Calculated properties

In experiments on CdSe (P63mc), the electronic permittivity is 5.98 (wurtzite, averaged). We ran PBE0 on wurtzite CdSe in P63mc and found that its electronic permittivity is 5.92.
When Mo3Sb7 (Im-3m) is measured, a = 9.569 Å (Guinier X-ray powder diffraction). We ran OFR2 on Mo3Sb7 in Im-3m and found that its lattice constant a is 9.565 Å.